## LiScIn4S8 (space group R3m)
r2SCAN shifted to the HSE06 gap results
refractive index at long wavelengths: 2.49
electronic permittivity: 6.21
refractive index at 589 nm: 2.72
birefringence at long wavelengths: 0.020
birefringence at 589 nm: 0.034
onset of direct absorption at 1 per μm: 2.27 eV

## BiMnO3 (space group C2/c)
r2SCAN+U shifted to the HSE06 gap results
refractive index at long wavelengths: 2.67
electronic permittivity: 7.13
refractive index at 589 nm: 2.98
birefringence at long wavelengths: 0.099
birefringence at 589 nm: 0.284
onset of direct absorption at 1 per μm: 1.71 eV

## RbUO3Br (space group P21/m, no. 11)
r2SCAN shifted to the HSE06 gap results
refractive index at long wavelengths: 1.86
electronic permittivity: 3.45
refractive index at 589 nm: 1.92
birefringence at long wavelengths: 0.076
birefringence at 589 nm: 0.123
Abbe number: 18

## RbKCa2Sb2 (space group P4mm, no. 99)
r2SCAN+rVV10 shifted to the HSE06 gap results
refractive index at long wavelengths: 2.42
electronic permittivity: 5.86
refractive index at 589 nm: 2.80
birefringence at long wavelengths: 0.020
birefringence at 589 nm: 0.009
onset of direct absorption at 1 per μm: 2.45 eV